Relaxed structures from a DFT study of these cases:
- an N vacancy with added H near the interface of pseudomorphic Al0.25Ga0.75N on GaN(0001)
- an N vacancy near the interface of pseudomorphic Al0.25Ga0.75N on GaN(0001)

They can include metastable forms and reference structures, such as a clean host or a free molecule. Learned potentials proposed many of the starting structures, and made any amorphous part.

A periodic cell (Al20Ga140HN159), relaxed in r2SCAN:
320
Lattice="12.7344 0 0 0 11.0283 0 0 0 25.7721" pbc="T T T"
N 0.002 1.841 0.715
N 3.185 1.838 0.668
N 6.37 1.84 0.715
N 9.553 1.839 0.671
N 1.592 4.595 0.714
N 4.779 4.595 0.714
N 7.96 4.595 0.716
N 11.147 4.595 0.715
N 0.002 7.354 0.67
N 3.185 7.355 0.714
N 6.37 7.353 0.67
N 9.553 7.355 0.717
N 1.595 10.109 0.713
N 4.776 10.109 0.712
N 7.964 10.109 0.717
N 11.144 10.11 0.717
Ga 1.599 0.922 1.339
Ga 4.773 0.922 1.338
Ga 7.968 0.923 1.341
Ga 11.14 0.923 1.342
Ga 3.186 3.671 1.338
Ga 9.554 3.671 1.341
Ga 1.589 6.437 1.339
Ga 4.783 6.437 1.338
Ga 7.958 6.437 1.341
Ga 11.15 6.436 1.341
Ga 0.003 9.185 1.341
Ga 3.186 9.191 1.35
Ga 6.37 9.185 1.339
Ga 0.002 3.677 1.352
Ga 6.371 3.677 1.351
Ga 9.554 9.19 1.355
N 1.603 0.916 3.294
N 4.786 0.917 3.293
N 7.975 0.917 3.297
N 11.151 0.918 3.298
N 0.01 3.673 3.303
N 3.195 3.671 3.294
N 6.381 3.673 3.302
N 9.563 3.671 3.297
N 1.599 6.432 3.294
N 4.789 6.432 3.292
N 7.97 6.431 3.298
N 11.154 6.43 3.296
N 0.009 9.185 3.297
N 3.193 9.188 3.3
N 6.38 9.185 3.294
N 9.563 9.186 3.306
Ga 0.011 1.834 3.934
Ga 3.195 1.833 3.932
Ga 6.381 1.834 3.93
Ga 9.564 1.837 3.942
Ga 1.603 4.592 3.931
Ga 4.789 4.593 3.927
Ga 7.975 4.592 3.936
Ga 11.154 4.592 3.936
Ga 0.008 7.348 3.938
Ga 3.195 7.348 3.927
Ga 6.381 7.349 3.935
Ga 9.565 7.347 3.939
Ga 1.601 10.106 3.933
Ga 4.789 10.106 3.929
Ga 7.971 10.106 3.935
Ga 11.154 10.108 3.937
N 0.019 1.831 5.89
N 3.203 1.827 5.885
N 6.39 1.83 5.884
N 9.573 1.835 5.898
N 1.611 4.589 5.885
N 4.8 4.589 5.88
N 7.986 4.589 5.893
N 11.164 4.588 5.891
N 0.012 7.343 5.892
N 3.203 7.345 5.881
N 6.389 7.346 5.888
N 9.575 7.343 5.896
N 1.608 10.101 5.889
N 4.797 10.101 5.882
N 7.981 10.102 5.891
N 11.16 10.106 5.894
Ga 1.61 0.911 6.524
Ga 4.799 0.91 6.516
Ga 7.981 0.912 6.527
Ga 11.165 0.914 6.534
Ga 0.02 3.669 6.527
Ga 3.208 3.669 6.509
Ga 6.392 3.669 6.519
Ga 9.578 3.673 6.541
Ga 1.61 6.43 6.517
Ga 4.796 6.427 6.517
Ga 7.981 6.428 6.529
Ga 11.161 6.418 6.542
Ga 0.015 9.181 6.526
Ga 3.205 9.182 6.516
Ga 6.388 9.184 6.523
Ga 9.572 9.181 6.533
N 1.617 0.906 8.481
N 4.81 0.906 8.468
N 7.99 0.908 8.481
N 11.174 0.915 8.492
N 0.034 3.665 8.483
N 3.222 3.664 8.457
N 6.402 3.666 8.473
N 9.592 3.673 8.501
N 1.614 6.432 8.467
N 4.803 6.425 8.469
N 7.987 6.428 8.482
N 11.167 6.403 8.504
N 0.017 9.175 8.48
N 3.212 9.178 8.471
N 6.395 9.181 8.477
N 9.58 9.176 8.492
Ga 0.033 1.836 9.13
Ga 3.22 1.828 9.09
Ga 6.398 1.828 9.111
Ga 9.577 1.831 9.125
Ga 1.634 4.589 9.088
Ga 4.809 4.587 9.101
Ga 7.99 4.59 9.118
Ga 0.02 7.336 9.122
Ga 3.21 7.338 9.105
Ga 6.393 7.343 9.112
Ga 9.581 7.335 9.134
Ga 1.615 10.087 9.1
Ga 4.803 10.099 9.109
Ga 7.986 10.098 9.12
Ga 11.169 10.104 9.126
Ga 11.194 4.567 9.172
N 3.23 1.821 11.038
N 1.682 4.605 11.019
N 0.054 1.827 11.098
N 6.4 1.826 11.065
N 9.575 1.833 11.074
N 4.821 4.588 11.052
N 7.991 4.596 11.066
N 0.013 7.33 11.077
N 3.215 7.335 11.059
N 6.392 7.343 11.064
N 9.589 7.327 11.095
N 1.617 10.07 11.052
N 4.804 10.096 11.065
N 7.986 10.094 11.076
N 11.173 10.112 11.085
N 11.231 4.533 11.159
Ga 1.65 0.881 11.641
Ga 4.812 0.904 11.698
Ga 7.986 0.906 11.709
Ga 11.173 0.93 11.719
Ga 3.242 3.658 11.681
Ga 6.4 3.667 11.697
Ga 9.568 3.669 11.732
Ga 1.619 6.424 11.694
Ga 4.803 6.419 11.702
Ga 7.978 6.427 11.719
Ga 11.174 6.385 11.748
Ga 0.019 9.169 11.71
Ga 3.216 9.165 11.688
Ga 6.392 9.176 11.71
Ga 9.582 9.178 11.711
Ga 0.174 3.657 11.823
N 1.816 0.789 13.593
N 3.235 3.605 13.638
N 6.329 3.662 13.642
N 3.213 9.131 13.637
N 4.777 0.904 13.658
N 7.969 0.912 13.668
N 11.084 0.982 13.67
N 9.377 3.648 13.667
N 1.549 6.409 13.655
N 4.814 6.434 13.663
N 11.163 6.372 13.714
N 7.918 6.467 13.679
N -0.001 9.126 13.674
N 6.377 9.144 13.669
N 9.578 9.192 13.659
H 0.949 1.205 13.922
Ga 1.549 4.48 14.13
Al 3.259 1.828 14.264
Ga 6.367 1.831 14.287
Al 9.473 1.856 14.278
Ga 4.766 4.589 14.287
Ga 7.87 4.619 14.302
Ga 3.183 7.3 14.282
Ga 9.551 7.349 14.303
Al 12.719 7.305 14.285
Al 6.359 7.354 14.278
Ga 1.624 10.001 14.289
Ga 4.785 10.085 14.285
Ga 7.965 10.095 14.29
Ga 11.168 10.144 14.295
Ga 12.143 2.483 14.413
Ga 10.968 4.535 14.425
N 3.167 1.84 16.147
N 6.342 1.881 16.246
N 9.515 1.86 16.179
N 12.699 1.929 16.234
N 1.494 4.564 16.156
N 4.766 4.582 16.243
N 3.159 7.383 16.237
N 6.341 7.36 16.173
N 12.705 7.362 16.176
N 1.608 10.095 16.232
N 4.727 10.091 16.241
N 7.97 10.104 16.248
N 11.1 10.114 16.248
N 7.872 4.595 16.262
N 9.517 7.418 16.257
N 11.072 4.653 16.39
Ga 1.562 0.944 16.8
Ga 4.747 0.922 16.848
Ga 3.128 3.677 16.814
Ga 1.555 6.423 16.815
Al 3.167 9.189 16.843
Al 9.531 9.215 16.85
Ga 12.719 9.194 16.849
Ga 7.936 0.931 16.859
Ga 11.109 0.942 16.851
Al 6.323 3.682 16.855
Ga 9.479 3.685 16.902
Al 12.675 3.73 16.872
Ga 4.758 6.439 16.851
Ga 7.927 6.452 16.863
Ga 11.106 6.494 16.902
Ga 6.35 9.188 16.853
N 6.336 3.683 18.745
N 3.164 9.197 18.732
N 9.532 9.208 18.742
N 4.718 0.945 18.802
N 7.968 0.947 18.814
N 1.597 0.952 18.773
N 11.088 0.954 18.807
N 3.149 3.649 18.78
N 9.509 3.645 18.848
N 12.709 3.699 18.755
N 1.536 6.454 18.785
N 4.788 6.46 18.806
N 7.905 6.465 18.819
N 6.348 9.161 18.809
N 12.719 9.166 18.805
N 11.152 6.488 18.851
Al 3.156 1.849 19.392
Al 9.526 1.844 19.426
Ga 6.342 1.852 19.416
Ga 12.716 1.86 19.406
Ga 1.565 4.605 19.416
Ga 4.748 4.598 19.406
Ga 7.917 4.605 19.431
Ga 11.116 4.614 19.418
Ga 3.159 7.363 19.403
Al 6.345 7.361 19.416
Ga 9.524 7.382 19.432
Al 12.723 7.368 19.418
Ga 1.581 10.124 19.4
Ga 4.749 10.113 19.41
Ga 7.944 10.116 19.418
Ga 11.121 10.119 19.413
N 3.167 1.847 21.285
N 9.536 1.842 21.312
N 6.351 7.36 21.304
N 12.728 7.363 21.305
N 6.351 1.883 21.373
N 12.721 1.884 21.365
N 1.545 4.585 21.371
N 4.789 4.582 21.365
N 7.905 4.586 21.384
N 11.158 4.586 21.377
N 3.168 7.397 21.363
N 9.533 7.402 21.385
N 1.613 10.102 21.361
N 4.728 10.098 21.367
N 7.977 10.098 21.375
N 11.098 10.098 21.371
Ga 1.585 0.932 21.97
Ga 4.751 0.93 21.97
Ga 7.949 0.929 21.981
Ga 11.125 0.93 21.977
Ga 3.167 3.674 21.973
Al 6.348 3.683 21.979
Ga 9.535 3.677 21.978
Al 12.719 3.685 21.974
Ga 1.575 6.445 21.979
Ga 4.765 6.443 21.972
Ga 7.936 6.447 21.984
Ga 11.137 6.448 21.976
Al 3.17 9.197 21.97
Ga 6.353 9.19 21.977
Al 9.538 9.201 21.983
Ga 12.725 9.193 21.974
N 1.621 0.944 23.927
N 4.732 0.943 23.928
N 7.986 0.944 23.935
N 11.103 0.944 23.933
N 3.176 3.639 23.929
N 9.543 3.64 23.934
N 6.358 3.68 23.87
N 12.728 3.68 23.867
N 1.552 6.457 23.933
N 4.803 6.457 23.929
N 7.917 6.458 23.938
N 11.172 6.46 23.933
N 3.176 9.194 23.863
N 6.36 9.155 23.932
N 9.545 9.197 23.873
N 12.729 9.156 23.931
Al 3.178 1.841 24.542
Ga 6.36 1.846 24.535
Al 9.546 1.842 24.545
Ga 12.73 1.847 24.534
Ga 1.582 4.596 24.534
Ga 4.772 4.597 24.534
Ga 7.949 4.597 24.536
Ga 11.141 4.598 24.534
Ga 3.178 7.361 24.534
Al 6.361 7.356 24.544
Ga 9.546 7.362 24.537
Al 12.73 7.357 24.543
Ga 1.591 10.112 24.533
Ga 4.765 10.111 24.532
Ga 7.957 10.112 24.538
Ga 11.135 10.112 24.537

A periodic cell (Al20Ga140HN159), relaxed in r2SCAN:
320
Lattice="12.7344 0 0 0 11.0283 0 0 0 25.7721" pbc="T T T"
N 3.182 1.834 0.664
N 6.366 1.837 0.71
N 9.549 1.834 0.665
N 12.732 1.836 0.709
N 1.589 4.59 0.71
N 4.777 4.59 0.71
N 7.957 4.59 0.71
N 11.144 4.59 0.709
N 3.183 7.35 0.709
N 6.367 7.348 0.665
N 9.55 7.349 0.71
N 12.733 7.347 0.664
N 1.592 10.104 0.707
N 4.773 10.104 0.708
N 7.959 10.104 0.711
N 11.139 10.104 0.711
Ga 1.595 0.918 1.331
Ga 4.77 0.918 1.331
Ga 7.963 0.918 1.334
Ga 11.136 0.918 1.334
Ga -0.001 3.672 1.345
Ga 3.183 3.667 1.332
Ga 6.368 3.672 1.346
Ga 9.55 3.666 1.334
Ga 1.586 6.432 1.333
Ga 4.78 6.433 1.333
Ga 7.954 6.431 1.335
Ga 11.147 6.431 1.334
Ga -0.001 9.179 1.331
Ga 3.183 9.187 1.342
Ga 6.366 9.18 1.333
Ga 9.549 9.184 1.346
N 1.596 0.915 3.287
N 4.779 0.916 3.287
N 7.964 0.915 3.29
N 11.142 0.915 3.291
N 0.004 3.672 3.298
N 3.189 3.671 3.288
N 6.374 3.672 3.298
N 9.556 3.67 3.29
N 1.594 6.431 3.29
N 4.783 6.431 3.288
N 7.962 6.428 3.293
N 11.148 6.428 3.29
N 0.002 9.181 3.286
N 3.188 9.187 3.293
N 6.371 9.184 3.29
N 9.552 9.182 3.298
Ga 0.003 1.832 3.924
Ga 3.189 1.834 3.922
Ga 6.372 1.833 3.926
Ga 9.552 1.836 3.93
Ga 1.598 4.592 3.925
Ga 4.782 4.592 3.923
Ga 7.967 4.59 3.932
Ga 11.147 4.591 3.929
Ga 0.002 7.347 3.93
Ga 3.19 7.349 3.923
Ga 6.373 7.348 3.93
Ga 9.557 7.344 3.931
Ga 1.594 10.103 3.919
Ga 4.781 10.106 3.924
Ga 7.962 10.105 3.927
Ga 11.146 10.101 3.922
N 0.005 1.829 5.882
N 3.194 1.834 5.874
N 6.375 1.835 5.882
N 9.553 1.839 5.885
N 1.603 4.593 5.882
N 4.79 4.593 5.878
N 7.977 4.588 5.89
N 11.155 4.589 5.886
N 0.004 7.347 5.885
N 6.38 7.349 5.884
N 9.564 7.34 5.888
N 3.196 7.352 5.877
N 1.597 10.1 5.873
N 4.785 10.108 5.88
N 7.967 10.105 5.883
N 11.147 10.096 5.876
Ga 1.606 0.909 6.498
Ga 4.784 0.918 6.517
Ga 7.964 0.914 6.52
Ga 11.139 0.905 6.5
Ga 0.012 3.671 6.514
Ga 3.2 3.672 6.508
Ga 6.381 3.673 6.52
Ga 9.57 3.674 6.536
Ga 1.603 6.436 6.51
Ga 4.787 6.431 6.514
Ga 7.969 6.427 6.523
Ga 11.154 6.421 6.533
Ga 0.007 9.185 6.517
Ga 3.192 9.191 6.514
Ga 6.375 9.188 6.519
Ga 9.556 9.179 6.518
N 11.132 0.894 8.449
N 1.612 0.905 8.451
N 4.783 0.924 8.472
N 7.965 0.914 8.476
N 0.029 3.653 8.478
N 3.21 3.674 8.458
N 6.391 3.676 8.476
N 9.59 3.676 8.501
N 1.608 6.447 8.459
N 4.792 6.435 8.467
N 7.973 6.425 8.477
N 11.164 6.409 8.497
N 0.009 9.188 8.474
N 3.194 9.2 8.47
N 6.374 9.19 8.474
N 9.553 9.171 8.475
Ga 0.004 1.793 9.023
Ga 3.189 1.842 9.102
Ga 6.375 1.838 9.112
Ga 9.557 1.83 9.112
Ga 1.621 4.603 9.083
Ga 4.796 4.599 9.106
Ga 7.985 4.59 9.12
Ga 9.566 7.332 9.117
Ga 0.015 7.351 9.113
Ga 3.206 7.362 9.094
Ga 6.383 7.352 9.11
Ga 1.6 10.108 9.115
Ga 4.787 10.117 9.11
Ga 7.966 10.103 9.114
Ga 11.142 10.09 9.106
Ga 11.198 4.572 9.162
N 12.677 1.666 10.987
N 1.701 4.693 10.998
N 3.244 7.419 11.047
N 6.365 1.846 11.067
N 9.545 1.831 11.063
N 3.168 1.862 11.059
N 4.813 4.617 11.06
N 8.001 4.589 11.073
N 11.235 4.57 11.149
N 9.56 7.326 11.075
N 0.015 7.362 11.07
N 6.392 7.361 11.062
N 1.584 10.14 11.077
N 4.792 10.142 11.064
N 7.962 10.107 11.071
N 11.125 10.064 11.058
H 12.474 2.647 11.159
Ga 11.064 0.837 11.73
Ga 1.591 0.948 11.741
Ga 4.766 0.947 11.71
Ga 7.945 0.917 11.713
Ga 3.216 3.705 11.69
Ga 6.392 3.684 11.7
Ga 9.584 3.661 11.738
Ga 7.965 6.421 11.719
Ga 1.674 6.547 11.691
Ga 4.802 6.454 11.706
Ga 11.144 6.451 11.746
Ga 3.197 9.246 11.702
Ga 6.366 9.197 11.711
Ga 9.536 9.161 11.71
Ga 12.733 9.198 11.717
Ga 0.192 4.328 12.171
N 6.347 3.682 13.645
N 3.167 9.276 13.645
N 7.938 0.91 13.671
N 11.015 0.859 13.663
N 1.508 1.044 13.685
N 4.699 0.97 13.666
N 9.472 3.599 13.675
N 3.198 3.672 13.651
N 11.212 6.334 13.705
N 7.923 6.439 13.675
N 4.81 6.481 13.665
N 1.628 6.593 13.658
N 9.533 9.127 13.654
N 6.345 9.16 13.67
N 12.711 9.157 13.672
Ga 1.619 4.7 14.175
Ga 6.332 1.846 14.287
Al 9.493 1.802 14.281
Al 3.125 1.875 14.272
Ga 12.51 1.987 14.331
Ga 4.775 4.622 14.285
Ga 7.934 4.589 14.297
Al 0.003 7.349 14.278
Ga 9.57 7.282 14.302
Ga 3.221 7.442 14.299
Al 6.372 7.361 14.277
Ga 4.767 10.149 14.29
Ga 7.949 10.083 14.29
Ga 11.11 10.071 14.302
Ga 1.541 10.173 14.287
Ga 11.168 4.327 14.359
N 3.154 1.842 16.164
N 9.522 1.825 16.177
N 6.343 1.875 16.244
N 1.511 4.575 16.152
N 4.783 4.585 16.24
N 3.18 7.401 16.25
N 6.358 7.353 16.17
N 12.718 7.353 16.169
N 1.605 10.095 16.239
N 4.731 10.101 16.245
N 7.974 10.083 16.246
N 12.7 1.843 16.302
N 7.902 4.572 16.253
N 11.136 4.569 16.303
N 9.538 7.374 16.251
N 11.088 10.075 16.255
Ga 4.743 0.932 16.847
Ga 3.147 3.677 16.816
Al 6.341 3.676 16.847
Al 12.707 3.659 16.84
Ga 1.57 6.436 16.822
Al 3.167 9.202 16.845
Al 9.531 9.175 16.85
Ga 1.571 0.92 16.851
Ga 7.937 0.914 16.852
Ga 11.103 0.902 16.87
Ga 9.515 3.654 16.87
Ga 4.771 6.442 16.851
Ga 7.939 6.43 16.855
Ga 11.136 6.429 16.851
Ga 6.349 9.184 16.851
Ga 12.72 9.182 16.851
N 6.347 3.674 18.737
N 12.727 3.676 18.736
N 3.168 9.192 18.736
N 9.533 9.183 18.741
N 1.613 0.934 18.812
N 4.724 0.94 18.804
N 7.971 0.932 18.809
N 11.085 0.928 18.824
N 3.16 3.642 18.781
N 9.528 3.629 18.822
N 1.548 6.445 18.784
N 7.911 6.448 18.811
N 4.796 6.452 18.805
N 11.164 6.451 18.812
N 6.35 9.15 18.807
N 12.722 9.149 18.808
Al 3.166 1.841 19.402
Ga 6.349 1.842 19.411
Al 9.53 1.83 19.42
Ga 12.719 1.841 19.404
Ga 1.571 4.591 19.409
Ga 4.76 4.59 19.402
Ga 7.934 4.588 19.416
Ga 11.135 4.587 19.405
Al 12.724 7.347 19.404
Ga 3.169 7.357 19.401
Al 6.354 7.35 19.411
Ga 9.538 7.352 19.414
Ga 1.583 10.106 19.413
Ga 4.754 10.107 19.409
Ga 7.949 10.101 19.413
Ga 11.121 10.096 19.416
N 3.173 1.84 21.293
N 9.537 1.832 21.307
N 6.356 7.35 21.299
N 12.728 7.347 21.294
N 6.355 1.873 21.369
N 12.722 1.873 21.366
N 1.549 4.574 21.366
N 4.795 4.573 21.362
N 7.913 4.573 21.372
N 11.165 4.571 21.366
N 3.172 7.388 21.361
N 9.54 7.385 21.371
N 1.614 10.088 21.37
N 4.731 10.089 21.367
N 7.981 10.086 21.371
N 11.099 10.083 21.373
Ga 1.587 0.922 21.967
Ga 4.756 0.922 21.969
Ga 7.952 0.918 21.975
Ga 11.126 0.918 21.971
Ga 3.172 3.667 21.971
Al 6.354 3.673 21.971
Ga 9.54 3.665 21.971
Al 12.724 3.672 21.969
Ga 1.577 6.434 21.97
Ga 4.77 6.434 21.967
Ga 7.942 6.434 21.973
Ga 11.141 6.432 21.968
Al 3.173 9.187 21.97
Ga 6.356 9.18 21.972
Al 9.54 9.185 21.975
Ga 12.725 9.177 21.971
N 1.621 0.936 23.925
N 4.733 0.936 23.926
N 7.986 0.935 23.93
N 11.102 0.935 23.928
N 3.177 3.633 23.927
N 9.544 3.632 23.928
N 6.36 3.673 23.864
N 12.728 3.672 23.863
N 1.552 6.449 23.927
N 4.804 6.45 23.925
N 7.918 6.449 23.929
N 11.172 6.449 23.926
N 6.361 9.146 23.928
N 12.728 9.145 23.928
N 3.178 9.186 23.863
N 9.544 9.186 23.867
Al 3.178 1.835 24.537
Ga 6.36 1.839 24.529
Al 9.545 1.834 24.538
Ga 12.729 1.839 24.528
Ga 1.582 4.589 24.528
Ga 4.773 4.59 24.529
Ga 7.949 4.589 24.529
Ga 11.141 4.589 24.528
Al 6.362 7.348 24.538
Al 12.729 7.348 24.538
Ga 3.178 7.353 24.528
Ga 9.546 7.352 24.529
Ga 1.59 10.104 24.526
Ga 4.766 10.104 24.527
Ga 7.957 10.103 24.531
Ga 11.133 10.103 24.529

A periodic cell (Al20Ga140HN159, charge +1, net moment 1 μB), relaxed in HSE06:
320
Lattice="12.7344 0 0 0 11.0283 0 0 0 25.7721" pbc="T T T"
N 3.18 1.841 0.669
N 6.364 1.843 0.713
N 9.547 1.84 0.67
N 12.73 1.843 0.714
N 1.586 4.596 0.714
N 4.774 4.596 0.713
N 7.954 4.596 0.713
N 11.141 4.596 0.714
N 3.18 7.357 0.713
N 6.364 7.355 0.668
N 9.547 7.357 0.714
N 12.73 7.354 0.67
N 1.59 10.111 0.712
N 4.77 10.111 0.712
N 7.957 10.11 0.714
N 11.137 10.111 0.714
Ga 1.593 0.924 1.335
Ga 4.767 0.924 1.334
Ga 7.96 0.924 1.335
Ga 11.134 0.924 1.336
Ga 3.18 3.673 1.335
Ga 6.364 3.678 1.347
Ga 9.547 3.673 1.336
Ga 12.731 3.679 1.349
Ga 1.584 6.439 1.335
Ga 4.777 6.439 1.333
Ga 7.951 6.439 1.335
Ga 11.143 6.438 1.335
Ga 3.18 9.194 1.347
Ga 6.364 9.187 1.335
Ga 9.547 9.193 1.349
Ga 12.731 9.188 1.335
N 1.592 0.924 3.293
N 4.774 0.924 3.292
N 7.961 0.924 3.294
N 11.14 0.924 3.296
N 0 3.68 3.304
N 3.184 3.678 3.294
N 6.369 3.68 3.3
N 9.551 3.678 3.295
N 1.59 6.439 3.294
N 4.778 6.439 3.291
N 7.957 6.438 3.293
N 11.143 6.438 3.294
N -0.001 9.194 3.293
N 3.183 9.196 3.3
N 6.367 9.193 3.293
N 9.55 9.194 3.303
Ga 0 1.841 3.927
Ga 3.184 1.841 3.926
Ga 6.367 1.841 3.925
Ga 9.55 1.842 3.93
Ga 1.593 4.601 3.925
Ga 4.777 4.601 3.922
Ga 7.961 4.6 3.926
Ga 11.142 4.6 3.926
Ga 3.186 7.358 3.922
Ga 6.368 7.357 3.929
Ga 9.55 7.356 3.927
Ga 12.733 7.358 3.927
Ga 1.59 10.114 3.925
Ga 4.777 10.114 3.925
Ga 7.958 10.114 3.927
Ga 11.143 10.114 3.928
N 0.002 1.844 5.89
N 3.187 1.841 5.884
N 6.37 1.843 5.885
N 9.553 1.844 5.891
N 1.597 4.603 5.888
N 4.783 4.603 5.88
N 7.965 4.601 5.886
N 11.146 4.601 5.889
N 0 7.361 5.885
N 3.19 7.362 5.881
N 6.372 7.359 5.887
N 9.554 7.358 5.887
N 1.593 10.116 5.886
N 4.779 10.116 5.885
N 7.962 10.115 5.887
N 11.144 10.116 5.889
Ga 1.595 0.924 6.514
Ga 4.78 0.924 6.515
Ga 7.96 0.923 6.517
Ga 11.144 0.924 6.517
Ga 0.004 3.683 6.511
Ga 3.196 3.68 6.502
Ga 6.373 3.681 6.513
Ga 9.553 3.682 6.516
Ga 1.597 6.449 6.502
Ga 4.78 6.441 6.512
Ga 7.963 6.439 6.517
Ga 11.145 6.441 6.514
Ga 0.002 9.198 6.517
Ga 3.187 9.2 6.515
Ga 6.37 9.197 6.516
Ga 9.552 9.195 6.518
N 1.594 0.928 8.479
N 4.78 0.927 8.476
N 7.962 0.923 8.477
N 11.147 0.926 8.482
N 0.013 3.688 8.486
N 3.205 3.678 8.459
N 6.378 3.681 8.476
N 9.559 3.682 8.481
N 4.782 6.442 8.472
N 7.966 6.439 8.478
N 11.148 6.439 8.479
N 1.6 6.459 8.46
N 0.003 9.199 8.48
N 3.187 9.206 8.478
N 6.371 9.197 8.476
N 9.555 9.194 8.483
Ga 1.629 4.622 9.049
Ga 0.004 1.84 9.094
Ga 3.19 1.844 9.101
Ga 6.371 1.843 9.107
Ga 9.55 1.841 9.106
Ga 4.79 4.606 9.098
Ga 7.966 4.603 9.107
Ga 11.144 4.605 9.093
Ga 0.004 7.362 9.102
Ga 3.195 7.368 9.099
Ga 6.374 7.36 9.104
Ga 9.555 7.356 9.112
Ga 1.593 10.119 9.111
Ga 4.782 10.119 9.107
Ga 7.961 10.114 9.11
Ga 11.146 10.114 9.11
N 1.658 4.64 11.003
N 3.18 1.846 11.064
N 6.368 1.84 11.069
N 9.549 1.84 11.065
N -0.001 1.862 11.089
N 4.793 4.609 11.06
N 7.975 4.6 11.068
N 11.16 4.592 11.086
N 9.564 7.344 11.078
N 0.002 7.357 11.066
N 3.198 7.373 11.062
N 6.377 7.359 11.063
N 1.584 10.129 11.078
N 4.782 10.122 11.068
N 7.96 10.111 11.071
N 11.147 10.119 11.072
Ga 0.071 3.724 11.516
Ga 1.591 0.936 11.715
Ga 4.774 0.928 11.704
Ga 7.955 0.918 11.707
Ga 11.13 0.924 11.704
Ga 3.213 3.683 11.678
Ga 6.378 3.68 11.687
Ga 9.551 3.668 11.702
Ga 4.786 6.446 11.698
Ga 7.961 6.437 11.705
Ga 11.154 6.433 11.715
Ga 1.609 6.465 11.679
Ga 3.187 9.211 11.69
Ga 6.367 9.193 11.705
Ga 9.551 9.189 11.693
Ga 12.732 9.195 11.707
H 0.453 3.964 13.246
N 3.203 3.645 13.647
N 6.357 3.67 13.638
N 1.575 6.484 13.649
N 3.168 9.221 13.641
N 9.54 9.16 13.645
N 4.719 0.944 13.667
N 7.967 0.923 13.67
N 11.064 0.901 13.665
N 1.559 0.99 13.683
N 9.506 3.618 13.663
N 7.922 6.442 13.669
N 11.19 6.377 13.684
N 4.801 6.459 13.663
N 12.72 9.145 13.671
N 6.354 9.156 13.667
Al 3.162 1.846 14.276
Ga 6.348 1.835 14.287
Al 9.517 1.819 14.283
Ga 4.794 4.606 14.284
Ga 7.924 4.594 14.293
Ga 1.716 4.678 14.263
Ga 9.544 7.329 14.293
Al 12.73 7.34 14.278
Ga 3.198 7.391 14.284
Al 6.363 7.357 14.272
Ga 1.57 10.118 14.291
Ga 4.767 10.12 14.288
Ga 7.949 10.095 14.288
Ga 11.118 10.072 14.295
Ga 12.63 1.776 14.367
Ga 11.038 4.544 14.367
N 3.165 1.836 16.166
N 9.532 1.83 16.174
N 6.35 1.87 16.241
N 1.527 4.565 16.184
N 4.787 4.577 16.236
N 7.91 4.572 16.245
N 6.356 7.348 16.166
N 12.72 7.348 16.167
N 3.17 7.385 16.236
N 9.539 7.378 16.243
N 1.608 10.09 16.241
N 4.732 10.09 16.241
N 7.976 10.085 16.242
N 11.096 10.082 16.247
N 12.712 1.85 16.287
N 11.14 4.576 16.285
Ga 3.17 3.659 16.845
Al 6.347 3.671 16.849
Al 12.71 3.666 16.844
Ga 1.568 6.44 16.845
Al 3.172 9.189 16.846
Ga 1.597 0.911 16.867
Ga 4.755 0.92 16.852
Ga 7.943 0.913 16.855
Ga 11.097 0.903 16.88
Ga 9.512 3.65 16.879
Ga 4.772 6.437 16.85
Ga 7.936 6.433 16.856
Ga 11.136 6.448 16.869
Ga 6.353 9.178 16.852
Al 9.533 9.182 16.851
Ga 12.722 9.18 16.856
N 6.351 3.673 18.736
N 12.724 3.675 18.73
N 3.17 9.187 18.734
N 9.537 9.185 18.738
N 1.613 0.934 18.812
N 4.728 0.936 18.803
N 7.976 0.934 18.806
N 11.092 0.931 18.82
N 3.165 3.639 18.793
N 9.533 3.632 18.82
N 1.547 6.444 18.793
N 4.795 6.45 18.801
N 7.914 6.448 18.806
N 11.163 6.451 18.814
N 12.723 9.149 18.806
N 6.353 9.15 18.804
Al 3.172 1.837 19.413
Ga 6.352 1.843 19.416
Al 9.532 1.831 19.426
Ga 12.721 1.843 19.416
Ga 1.571 4.588 19.418
Ga 4.767 4.59 19.412
Ga 7.933 4.59 19.422
Ga 11.137 4.588 19.417
Al 12.724 7.349 19.415
Ga 3.172 7.357 19.411
Al 6.354 7.351 19.413
Ga 9.536 7.357 19.421
Ga 1.587 10.1 19.42
Ga 4.755 10.103 19.414
Ga 7.952 10.101 19.417
Ga 11.122 10.096 19.423
N 3.173 1.839 21.298
N 9.539 1.835 21.307
N 6.356 7.351 21.299
N 12.727 7.35 21.299
N 6.356 1.874 21.369
N 12.724 1.875 21.368
N 1.549 4.575 21.367
N 4.795 4.575 21.365
N 7.915 4.576 21.372
N 11.165 4.574 21.369
N 3.172 7.388 21.364
N 9.54 7.388 21.372
N 1.614 10.089 21.37
N 4.732 10.09 21.367
N 7.981 10.089 21.37
N 11.101 10.087 21.373
Ga 1.59 0.923 21.976
Ga 4.757 0.922 21.976
Ga 7.954 0.921 21.98
Ga 11.125 0.921 21.978
Ga 3.173 3.667 21.977
Al 6.355 3.675 21.977
Ga 9.54 3.666 21.978
Al 12.724 3.675 21.978
Ga 1.575 6.436 21.978
Ga 4.772 6.437 21.974
Ga 7.94 6.437 21.978
Ga 11.141 6.436 21.977
Al 3.174 9.189 21.976
Ga 6.356 9.18 21.976
Al 9.54 9.189 21.98
Ga 12.725 9.179 21.979
N 1.619 0.94 23.929
N 4.733 0.939 23.929
N 7.985 0.939 23.932
N 11.101 0.939 23.931
N 3.176 3.638 23.93
N 9.543 3.638 23.931
N 6.359 3.677 23.868
N 12.727 3.677 23.868
N 1.551 6.453 23.93
N 4.802 6.454 23.928
N 7.917 6.453 23.931
N 11.17 6.453 23.93
N 3.176 9.19 23.866
N 6.359 9.151 23.929
N 9.543 9.191 23.87
N 12.727 9.151 23.931
Al 3.177 1.839 24.542
Ga 6.359 1.844 24.534
Al 9.544 1.839 24.543
Ga 12.727 1.844 24.534
Ga 1.58 4.593 24.534
Ga 4.773 4.594 24.533
Ga 7.947 4.593 24.534
Ga 11.14 4.593 24.534
Ga 3.177 7.358 24.533
Al 6.36 7.353 24.542
Ga 9.544 7.358 24.534
Al 12.728 7.353 24.543
Ga 1.59 10.107 24.532
Ga 4.764 10.107 24.532
Ga 7.956 10.107 24.535
Ga 11.131 10.107 24.535
